DFT results

compound  symmetry  system  method  remark  surface energy γ [J/m²]  experiment
Co2 Fe2 Ge1  R-3m  (01-15) slab  r2SCAN  -  1.98  -
Ir1 Zr1  Cmcm  (131) slab  r2SCAN  -  1.81  -
K4Sr(CN2)3  Im-3m  (100) surface  r2SCAN+rVV10  -  0.67  -
Pd3 S8  R-3  (21-31) slab  r2SCAN  -  0.39  -
As2 Ca2 Cd1  Cm  (100) slab  r2SCAN+rVV10  may be polar  0.91  -
Hg2Cd3SeS4  I-4m2  (101) surface  r2SCAN  -  0.41  -
Sr6ZrO8  Fm-3m  (100) surface  r2SCAN  -  0.66  -
Al2 Ge1 Mn3  Cmmm  (131) slab  r2SCAN  -  1.25  -
B1 Ba1 Cu1 Gd1 O5  P4bm  (201) slab  r2SCAN  may be polar  1.12  -
Ni3 Ti7  P63mc  (10-11) slab, no spin  r2SCAN  -  2.06  -
Co1 Mo1 Ti4  Cmmm  (010) slab  r2SCAN  -  1.74  -
ordered Mg0.5Zn0.5Se  P-4m2  (100) slab  r2SCAN+rVV10  -  0.58  -
Mg3Te2S  P3m1  (10-10) surface  r2SCAN+rVV10  -  0.59  -
Ca1 O4 Ru1  Pbcn  (111) slab  r2SCAN  -  0.47  -
ferrite (Fe)  -  (321) slab  r2SCAN  -  2.61  Fe (α (bcc), Im-3m): mean surface energy = 2.2 J/m²
Mo1 N2 Zr1  Pnma  (101) slab  r2SCAN  -  2.03  -